Task: estimate the PBEsol result for Sn3C4 (C2/m).
Answer: energy of formation 0.95 eV/atom